Simulation summary

Q: What does PBEsol on r²SCAN+rVV10 geometries give for 180° domain wall on (010) in ferroelectric orthorhombic Pca2_1 ZrO₂ with Gd substituted for Zr at the wall (opposite tetragonal-mode signs in the two domains, no polar-layer offset (locally Pbca), q = -1, defect at nonpolar parent coordinates (0, 0, 0), 54 Å² of DW per defect, DW motion with O crossing the cation plane) (remark: not checked against measurements; uncorrected for its images' field, which can attract the wall)?
A: The energy barrier for the domain wall to step through the defect in the easier direction is 0.700 eV, the harder-direction activation barrier for a domain-wall step across the defect is 0.743 eV, the ΔE_barrier for the DW to pass the defect, overall, easier direction is 0.700 eV and the overall activation energy for the domain wall to cross the defect, harder direction is 0.747 eV.